We ran r2SCAN+rVV10 on interstitial Cl in HgCd3Te4 (I-42m) and found that its relaxation volume Ω_rel of an interstitial chlorine atom is 18.1 Å^3 and its change in total magnetic moment of the cell on adding one Cl atom is 0.00 μ_B.

We ran r2SCAN+rVV10 on interstitial Cl (Cl_i) in Cu3AsTe4 (I-42m) and found that its relaxation volume Ω_rel of an interstitial chlorine atom is 19.3 Å^3 and its change in total magnetic moment of the cell on adding one Cl atom is 0.00 μ_B.

We ran r2SCAN meta-GGA on interstitial Cl in Mn4Si7 (P-4c2) and found that its relaxation volume Ω_rel of an interstitial chlorine atom is 25.2 Å^3 and its change in total magnetic moment of the cell on adding one Cl atom is 1 μ_B.

We ran r2SCAN meta-GGA on interstitial Cl (Cl_i) in divanadium carbide (V2C) (Pbcn) (remark: with one C atom pushed out of its site) and found that its relaxation volume Ω_rel of an interstitial chlorine atom is 13.3 Å^3.

We ran r2SCAN meta-GGA on interstitial Cl in Co9Si4B2 (I-42m) and found that its relaxation volume Ω_rel of an interstitial chlorine atom is 17.5 Å^3 and its change in total magnetic moment of the cell on adding one Cl atom is 3.45 μ_B.

We ran r2SCAN meta-GGA on interstitial Cl (Cl_i) in Hf2TiN3 (I4/mmm) and found that its relaxation volume Ω_rel of an interstitial chlorine atom is 22.0 Å^3 and its change in total magnetic moment of the cell on adding one Cl atom is 0.00 μ_B.

When interstitial Cl in HfTaC2 (R-3m) is calculated with r2SCAN meta-GGA (remark: with one C atom pushed out of its site), the relaxation volume Ω_rel of an interstitial chlorine atom is 23.6 Å^3.

When interstitial Cl (Cl_i) in Ni3Si2 (Cmcm) is calculated with r2SCAN meta-GGA, the relaxation volume Ω_rel of an interstitial chlorine atom is 21.5 Å^3 and the change in total magnetic moment of the cell on adding one Cl atom is 0.00 μ_B.

We ran r2SCAN meta-GGA on interstitial Cl in MnCuAs (Pnma) and found that its relaxation volume Ω_rel of an interstitial chlorine atom is 42.7 Å^3 and its change in total magnetic moment of the cell on adding one Cl atom is 0.17 μ_B.

When interstitial Cl (Cl_i) in Zr5CN4 (R-3m) is calculated with r2SCAN meta-GGA, the relaxation volume Ω_rel of an interstitial chlorine atom is 23.4 Å^3 and the change in total magnetic moment of the cell on adding one Cl atom is 0.00 μ_B.

When interstitial Cl (Cl_i) in Hg2ZnSe3 (Cc) is calculated with r2SCAN+rVV10, the relaxation volume Ω_rel of an interstitial chlorine atom is 30.0 Å^3 and the change in total magnetic moment of the cell on adding one Cl atom is 0.00 μ_B.

We ran r2SCAN meta-GGA on interstitial Cl (Cl_i) in Hf3GaC (Cmcm) (remark: with one C atom pushed out of its site) and found that its relaxation volume Ω_rel of an interstitial chlorine atom is 14.7 Å^3.

When interstitial Cl (Cl_i) in Hf4CN3 (R-3m) is calculated with r2SCAN meta-GGA (remark: with one N atom pushed out of its site), the relaxation volume Ω_rel of an interstitial chlorine atom is 24.0 Å^3.

We ran r2SCAN meta-GGA on interstitial Cl (Cl_i) in Ti2InN (P63/mmc) and found that its relaxation volume Ω_rel of an interstitial chlorine atom is 29.3 Å^3 and its change in total magnetic moment of the cell on adding one Cl atom is 0.00 μ_B.

We ran r2SCAN meta-GGA on interstitial Cl (Cl_i) in CoNi7Si8 (P-1) and found that its relaxation volume Ω_rel of an interstitial chlorine atom is 25.1 Å^3 and its change in total magnetic moment of the cell on adding one Cl atom is 0.00 μ_B.

When interstitial Cl (Cl_i) in CuGe64 (R-3m) is calculated with r2SCAN meta-GGA, the relaxation volume Ω_rel of an interstitial chlorine atom is 19.4 Å^3 and the change in total magnetic moment of the cell on adding one Cl atom is 0.00 μ_B.

When interstitial Cl in MgCu5 (R32) is calculated with r2SCAN meta-GGA, the relaxation volume Ω_rel of an interstitial chlorine atom is 30.3 Å^3 and the change in total magnetic moment of the cell on adding one Cl atom is 0.00 μ_B.

We ran r2SCAN meta-GGA on interstitial Cl in Mn3C2 (R-3c) and found that its relaxation volume Ω_rel of an interstitial chlorine atom is 19.2 Å^3 and its change in total magnetic moment of the cell on adding one Cl atom is 1.36 μ_B.

We ran r2SCAN meta-GGA on interstitial Cl (Cl_i) in Ba2LaO3 (Immm) (remark: with one O atom pushed out of its site) and found that its relaxation volume Ω_rel of an interstitial chlorine atom is 32.8 Å^3.

We ran r2SCAN meta-GGA on interstitial Cl (Cl_i) in ordered Hf0.75Zr0.25N (P63/mmc) (remark: with one N atom pushed out of its site) and found that its relaxation volume Ω_rel of an interstitial chlorine atom is 22.9 Å^3.

When interstitial Cl (Cl_i) in cubic perovskite SrTaO3 (Pm-3m) is calculated with r2SCAN meta-GGA, the relaxation volume Ω_rel of an interstitial chlorine atom is 9.8 Å^3 and the change in total magnetic moment of the cell on adding one Cl atom is 0.00 μ_B.

We ran r2SCAN meta-GGA on interstitial Cl (Cl_i) in MoPt3Si4 (Pnma) and found that its relaxation volume Ω_rel of an interstitial chlorine atom is 34.2 Å^3 and its change in total magnetic moment of the cell on adding one Cl atom is 0.00 μ_B.

We ran r2SCAN meta-GGA on interstitial Cl (Cl_i) in Ti4C3N (Pm-3m) (remark: with one C atom pushed out of its site) and found that its relaxation volume Ω_rel of an interstitial chlorine atom is 20.3 Å^3.

When interstitial Cl (Cl_i) in Zr5O2N (C2/c) is calculated with r2SCAN meta-GGA (remark: with one O atom pushed out of its site), the relaxation volume Ω_rel of an interstitial chlorine atom is 13.0 Å^3.

When interstitial Cl (Cl_i) in ordered MgTe0.75S0.25 (Pmm2) is calculated with r2SCAN+rVV10, the relaxation volume Ω_rel of an interstitial chlorine atom is 18.3 Å^3 and the change in total magnetic moment of the cell on adding one Cl atom is 0.00 μ_B.

When interstitial Cl in AlRuO4 (P21/c) is calculated with r2SCAN meta-GGA, the relaxation volume Ω_rel of an interstitial chlorine atom is 18.1 Å^3 and the change in total magnetic moment of the cell on adding one Cl atom is 0.99 μ_B.

When interstitial Cl (Cl_i) in delta′-niobium mononitride (P63/mmc) is calculated with r2SCAN meta-GGA (remark: with one N atom pushed out of its site), the relaxation volume Ω_rel of an interstitial chlorine atom is 22.4 Å^3.

We ran r2SCAN meta-GGA on interstitial Cl (Cl_i) in La2MgRuO6 (R-3) and found that its relaxation volume Ω_rel of an interstitial chlorine atom is 26.5 Å^3 and its change in total magnetic moment of the cell on adding one Cl atom is -1 μ_B.

When interstitial Cl (Cl_i) in MgHg2Cd2Te5 (I-4m2) is calculated with r2SCAN+rVV10, the relaxation volume Ω_rel of an interstitial chlorine atom is 15.6 Å^3.

When interstitial Cl in PdGe64 (R-3m) is calculated with r2SCAN meta-GGA, the relaxation volume Ω_rel of an interstitial chlorine atom is 28.2 Å^3 and the change in total magnetic moment of the cell on adding one Cl atom is 0.00 μ_B.

We ran r2SCAN meta-GGA on interstitial Cl (Cl_i) in Cu7Ge (Fm-3m) and found that its relaxation volume Ω_rel of an interstitial chlorine atom is 30.2 Å^3 and its change in total magnetic moment of the cell on adding one Cl atom is 0.00 μ_B.

When interstitial Cl (Cl_i) in yttrium carbodiimide (Y2(CN2)3) (C2/m) is calculated with r2SCAN meta-GGA, the relaxation volume Ω_rel of an interstitial chlorine atom is 11.4 Å^3 and the change in total magnetic moment of the cell on adding one Cl atom is 1 μ_B.